Simulation summary

r²SCAN shifted to the HSE06 gap run on Ba2(O2)F2 [No. 12] finished: refractive index at 36° from [001] at a wavelength of 589 nm = 1.65, refractive index n along [010] at λ = 589 nm = 1.66, refractive index for 589 nm light polarised at an angle of 30° to the a-axis = 1.73
r²SCAN+rVV10 shifted to the HSE06 gap run on Hg3(SO4)2(OH)2·H2O [C2/c] finished: refractive index for 589 nm light polarised at an angle of 44° to the a-axis = 1.79, refractive index at 35° from [001] at a wavelength of 589 nm = 1.81, refractive index n along [010] at λ = 589 nm = 1.91
r²SCAN shifted to the HSE06 gap run on Na2CdSnO4 [P2/m] finished: index of refraction at 589 nm almost perpendicular to the ab-plane = 1.85, refractive index n along [010] at λ = 589 nm = 1.93, refractive index for 589 nm light polarised at an angle of 5° to the a-axis = 1.94
r²SCAN+rVV10 shifted to the HSE06 gap run on Rb2HgI2F2 [No. 139] finished: n(E ⊥ c) at 589 nm = 1.83, refractive index nc at 589 nm = 2.16
r²SCAN+U shifted to the HSE06 gap run on AgCoPaO4 [Imma] finished: real part of the refractive index for E ∥ a at 589 nm = 2.10, refractive index n along [010] at λ = 589 nm = 2.29, refractive index nc at 589 nm = 2.25
r²SCAN shifted to the HSE06 gap run on RbInCr2O8 [No. 12] finished: n (λ = 589 nm, E nearly ⊥ bc) = 1.96, refractive index n along [010] at λ = 589 nm = 1.99, refractive index at 10° from [001] at a wavelength of 589 nm = 2.01
r²SCAN shifted to the HSE06 gap run on PbGe(PO4)2 [C2/c] finished: refractive index at 3° from [001] at a wavelength of 589 nm = 1.78, refractive index n along [010] at λ = 589 nm = 1.79, n (λ = 589 nm, E nearly ⊥ bc) = 1.82
r²SCAN shifted to the HSE06 gap run on ordered Sr0.75Ca0.25ClF [No. 99] finished: n(E ⊥ c) at 589 nm = 1.70, refractive index nc at 589 nm = 1.68